YSc2InN4 in Pmm2, +1% biaxial strain in the (010) plane by SevenNet-0 (machine-learned potential) → energy relative to the unstrained cell 2.363 meV/atom, mean in-plane stress, positive in tension 2.930 GPa
HIrS2 in P3m1, trigonal by rSCAN → calculated smallest direct gap 1.960 eV
V3Fe in Pm-3n, cubic, -0.75% biaxial strain in the (001) plane by PBEsol (remark: without LO-TO splitting) → highest zone-center phonon frequency 374 cm⁻¹
Hf2ZrS2TeSe3 in Cm by rVV10 (remark: doubtful: the gap is so narrow that the bands may be crossed or inverted) → calculated band gap 0.07 eV